First-principles data

| Crystal | Space group | Functional | Result |
|---|---|---|---|
| calcium gallium nitride (Ca3Ga3N5) | P-1, no. 2 | r²SCAN | energy of formation -0.85 eV/atom |
| intermetallic BaPd2Ga3 | P6/mmm, no. 191 | r²SCAN | volume 19.8 Å³/atom |
| Ca2SeS | I-42d, no. 122 | r2SCAN+rVV10 | shear modulus 6 GPa; Young's modulus 17 GPa |
| iron nickel germanide (FeNi12Ge3) | P4/mmm, no. 123 | r²SCAN | mean energy of a set of vacancies 1.23 eV |
| palladium indium arsenide (Pd4InAs) | Pnma, no. 62 | r²SCAN | net moment 0.00 μB/atom |
| Sb2O(SO4)2 | P4_12_12, no. 92 | GGA-PBEsol | mean surface energy of the equilibrium shape 0.25 J/m²; share of the equilibrium shape on its main form of face 58 %; flatness of the equilibrium shape 3.725; elongation of the equilibrium shape 1; sphericity of the equilibrium shape 0.70; formation energy of a 5 nm particle -1.356 eV per atom |
| W31Ag | Fm-3m | r²SCAN | energy of formation 0.08 eV/atom |
| intermetallic Ir2MnGa | Fm-3m, no. 225 | r²SCAN | largest atomic moment 3.74 μB; magnetisation 0.00 T; size of the spin polarisation at Fermi level 0.00 %; lead of parallel spins over the best other order -40 meV per magnetic atom |